When Zn2In2O5 in R3m is calculated with PBEsol, the theoretical E<sub>g</sub>^dir is 0.782 eV.

We ran r2SCAN on GaAl2B2Sb5 in Imm2 and found that its theoretical E<sub>g</sub>^dir is 0.287 eV.